Computed values

Calculations on a Ga dangling bond back-bonded to three N atoms near the Al2SiO5/GaN(0001) interface (0.9 Å into the GaN from interface 1, the Ga face, (0001), of GaN against Al2SiO5, total charge 0, reaction: among the atoms of Ga• + H2, a step that breaks H-H and forms Ga-H) with RPBE (remark: one path at one site in one model; a more direct path may be much lower; not checked against measurements) yield a transition-state energy relative to the isolated neutral dangling bond and gas-phase H2 of 2.13 eV.